Q: What does r2SCAN+rVV10 give for the reaction Zn-O + NH3 → Zn-NH2 + H-O of one molecule with one Zn-O bond in amorphous ZnSnO3 (at one 1.91 Å bond picked as typical, with the attacked Zn bonded to 4 O, and the leaving O to 2 Zn and 1 Sn at angles of 103° and 117° to the bond, with the molecule beside it, before it reacts) (remark: a learned potential made the glass; other bonds change too)?
A: The r(Zn_attacked–O_leaving) is 3.89 Å, the d(Zn–N) between the attacked atom and the N from the molecule is 2.00 Å, the d(N_molecule–H_transferred) is 1.05 Å and the distance between the leaving-group oxygen and the transferring hydrogen is 1.59 Å.

Q: What does r2SCAN+rVV10 give for the reaction Zn-O + H2 → Zn-H + H-O of one molecule with one Zn-O bond in amorphous Zn2SiO4 (at one 3.4 Å bond picked for a low transition state, with the attacked Zn bonded to 3 O, and the leaving O to 1 Si and 1 Zn at angles of 107° and 120° to the bond, in the product) (remark: a learned potential made the glass; other bonds change too; reducing the cations instead may be far more favourable; the attacked bond doesn't fully break)?
A: The r(Zn_attacked–O_leaving) is 3.42 Å, the interatomic distance from the attacked Zn center to the attacking H of the reacting molecule is 1.58 Å, the attacking hydrogen–transferred hydrogen separation is 1.29 Å and the distance between the leaving-group oxygen and the transferring hydrogen is 1.03 Å.